Cu3Sn (space group P6_3/mmc), [0001]–[11-20] shear strain: +1.5% by DFT-r2SCAN -> energy relative to the unstrained cell 0.723 meV/atom, shear stress 1.046 GPa
SnSi7C8 (space group R3m), -1% equibiaxial strain in (0001) by DFT-r2SCAN -> electron effective mass 0.54 electron masses
V4CrCo3 (space group P4/mmm) by PET-OMat-S (machine-learned potential) -> volume 12.2 Å³ per atom
UCo4Sn (space group F-43m), uniaxial [111] strain of +1.5% by TASK -> density of states within about 0.2 eV of the Fermi level 1.062 states/eV per atom
Au2ZnGeSe4 (space group Pmn21) by DFT-HSE06 -> density 6.809 g/cm³, mean distance to the nearest neighbour 2.410 Å, lattice constant a 7.894 Å, lattice constant b 7.739 Å, lattice constant c 6.770 Å, mean distance from the Au site to its 4 nearest neighbours 2.664 Å
LuMn6Se8 (space group Fm-3m) by DFT-HSE06 (remark: not the ground state) -> computed band gap 0.00 eV
Ta2Se3 (space group P21/m), +1.5% biaxial strain in the (001) plane by HISS -> volume 20.4 Å³ per atom
CrBi4Te7 (space group C2/m), -1.6% biaxial strain in the (010) plane by PBEsol+DMFT -> computed band gap 0.00 eV
LiLuTe2 (space group R-3m) by DFT-PBEsol -> bulk modulus 37 GPa
Ba2Bi2O5 (space group Ima2) by DFT-PBEsol -> electron effective mass 0.65 electron masses
NbMoTe4 (space group Amm2), +1.6% uniaxial strain along [100] by rev-vdW-DF2 -> volume 26.1 Å³ per atom
C34H44 (space group P-1) by r²SCAN+D3(BJ) (remark: doubtful: the cell isn't fully relaxed) -> hole mass (harmonic mean over directions) 7.080 m_e